DFT results

Calculations on the initial uptake of HfI4 with no inhibitor on clean Ru(0001) vs. amorphous HfO2 with 6.7 OH/nm² (precursor partial pressure 10 Pa) with transition-state theory on optB88-vdW//r2SCAN+rVV10 (no better than guessing on published processes) (remark: r2SCAN+rVV10 missed its lab check on sticking probabilities; first steps on ideal surfaces, not a film's selectivity; one patch of a glass that a learned potential made; this approach missed its lab check on selectivity; uptake on HfO2 may be too high; uptake on Ru(0001) may be too high) yield a base-10 logarithm of the uptake rate on Ru(0001) relative to HfO2 at 150 °C of 0.0, a base-10 logarithm of the uptake rate on Ru(0001) relative to HfO2 at 250 °C of 0.0 and a base-10 logarithm of the uptake rate on Ru(0001) relative to HfO2 at 350 °C of 0.0.